Simulation summary

Task: estimate the HSE06 result for H2Si2O3 in R3m.
Answer: calculated minimum direct band gap 8.18 eV

Q: What does HSE06 give for LuAsO4 in I41/amd?
A: The calculated minimum direct band gap is 5.98 eV.

Task: estimate the HSE06 result for In3GaO6 in Pmmn.
Answer: calculated minimum direct band gap 2.81 eV and calculated band gap with SOC 2.71 eV

Q: What does HSE06 give for Na2LiCuMg2Te4 in C2/m?
A: The calculated minimum direct band gap is 2.74 eV and the calculated band gap with SOC is 2.49 eV.

Q: What does HSE06 give for KCa11Sb6 in I4/mmm?
A: The calculated minimum direct band gap is 0.47 eV.

Task: estimate the r²SCANh result for Ca2PdSe in R-3m.
Answer: calculated minimum direct band gap 0.80 eV, calculated band gap with SOC 0.79 eV, mass per unit volume 4.28 g/cm^3 and E_compound − E_competing phases 160 meV atom⁻¹

Q: What does PBEsol give for inverse spinel Mg2TiO4 in Imma?
A: The calculated minimum direct band gap is 2.73 eV.

Task: estimate the HSE06 result for Li3I2Br in Cmc21.
Answer: calculated minimum direct band gap 5.53 eV

Q: What does HSE06 give for KSi25P5 in Imm2?
A: The calculated minimum direct band gap is 0.65 eV.

Q: What does HSE06 give for Li3SbSe4 in Pmn21?
A: The calculated minimum direct band gap is 2.58 eV.

Q: What does HSE06 give for KBa2HfTaO7 in P4/mmm?
A: The calculated minimum direct band gap is 2.33 eV.

Task: estimate the HSE06 result for AgCd2AlTe4 in I-42m.
Answer: calculated minimum direct band gap 1.83 eV